DFT results

Crystal & Space group & Functional & Remark & Direct absorption edge (α = 1 μm⁻¹) [eV] & Calculated onset energy in excess of the band gap Eg [eV] & Direct absorption edge (α = 10 μm⁻¹) [eV] & Direct-transition absorption coefficient α(589 nm) [per μm] & Photovoltaic efficiency limit of a 0.5 μm film from direct optical transitions [%] \\
\hline
SrIn2CrBr6 & No. 2 & r²SCAN+U+rVV10 shifted to the HSE06 gap & - & 4.22 & 1.35 & 5.01 & 0.00 & 1.6 \\
Rb2Y2HfS6 & No. 12 & r²SCAN+rVV10 shifted to the HSE06 gap & - & 3.70 & 0.70 & 3.89 & 0.00 & 0.5 \\
C6H22Cl4N2Sn & No. 2 & r²SCAN+rVV10 shifted to the HSE06 gap & - & 5.97 & 0.28 & 6.36 & 0.00 & 0.0 \\
YIn(AsO4)2 & I-4m2 & r²SCAN shifted to the HSE06 gap & - & 5.03 & 0.52 & 5.72 & 0.00 & 0.0 \\
MnSO3 & No. 14 & r²SCAN+U shifted to the HSE06 gap & - & 5.65 & 0.05 & 6.23 & 0.00 & 0.0 \\
K2Co(C2O4)2·6H2O & No. 14 & r²SCAN+U+rVV10 shifted to the HSE06 gap & - & 4.61 & 0.12 & 5.88 & 0.00 & 0.0 \\
CaMn2(P2O7)2 & No. 1 & r²SCAN+U shifted to the HSE06 gap & - & 3.11 & 0.21 & 3.69 & 0.00 & 3.1 \\
LiTlHPO3 & C2 & r²SCAN+rVV10 shifted to the HSE06 gap & - & 5.28 & 0.14 & 5.30 & 0.00 & 0.0 \\
C7H6N2S & No. 11 & r²SCAN+rVV10 shifted to the HSE06 gap & - & 4.23 & 0.07 & 4.29 & 0.00 & 0.0 \\
La2O2Se & I4/mmm & r²SCAN shifted to the HSE06 gap & - & 3.57 & 0.12 & 3.81 & 0.00 & 0.9 \\
C24H34Cl2N4NiO4P2S4 & No. 2 & r²SCAN+rVV10 shifted to the HSE06 gap & - & 4.97 & 1.12 & 5.20 & 0.00 & 0.0 \\
CsKMnCl4 & P21/m & r²SCAN+U+rVV10 shifted to the HSE06 gap & - & 5.62 & 0.28 & 6.57 & 0.00 & 0.0 \\
Sr2CuO2Br & No. 166 & r²SCAN shifted to the HSE06 gap & - & 4.34 & 0.15 & 4.72 & 0.00 & 0.0 \\
C12H6F6N2O & No. 15 & r²SCAN+rVV10 shifted to the HSE06 gap & - & 4.62 & 0.03 & 5.01 & 0.00 & 0.0 \\
Na2HAt & No. 129 & r²SCAN shifted to the HSE06 gap + spin-orbit coupling & - & 3.42 & 0.02 & 3.92 & 0.00 & 1.5 \\
TmO(OH) & No. 11 & r²SCAN shifted to the HSE06 gap & 4f levels left out & 6.30 & 0.52 & 6.77 & 0.00 & 0.0 \\